According to PBEsol Born charges, the cell's unreacted Si-H bonds (1, held in place) around the step N-H* + HfCl4 → N-HfCl3* + HCl on (NH$_2$ + H)/Si(100)-(2×1) with one pair on every dimer and all pairs oriented alike along the row (simulation cell of 1.2 nm²) (remark: not checked against measurements; the product may have lower forms; rough, from few k-points) has a total IR absorption intensity of these bonds' stretches in the step's product state (E-field along the surface normal) of 7 km/mol.
According to PBEsol Born charges, the cell's unreacted Ge-H bonds (4, held in place) around the step O-H* + SiMe3(NMe2) → O-SiMe3* + HNMe2 on (OH + H)/Ge(100)-(2×1) with one pair on every dimer and all pairs oriented alike along the row (simulation cell of 1.3 nm²) (remark: not checked against measurements; rough, from few k-points) has a total integrated IR intensity of their stretching bands before the step (out-of-plane polarization) of 78 km/mol.